Crystal & Theory & Remark & Migration barrier (along [1-10]) [eV] & Migration barrier (along [11-1]) [eV] & Migration barrier in the easiest direction minus the bulk's [eV] & Migration barrier in the easiest direction minus the bulk's, plus the segregation energy [eV] \\
\hline
diffusion of the pair of substitutional Al and a vacancy on Si sites along the (112)[1-10] symmetric tilt grain boundary in C11b WSi2 & RPBE & not checked against measurements & 2.12 & 2.66 & 1.50 & 0.01 \\